First-principles data

DFT-PBE predicts that HfBaO₂S (space group P4mm) (remark: doubtful) has an orientationally averaged effective hole mass (harmonic average) of 1.034 mₑ.
rev-vdW-DF2 predicts that ordered CdS₀.₅Se₀.₅ (space group Amm2) has an atomic volume of 23.5 A^3/atom.